DFT results

Q: What does GGA-PBEsol give for BeCdSSe in P3m1 (-3.6% biaxial strain in the (0001) plane)?
A: The volume per atom is 19 Å³ per atom.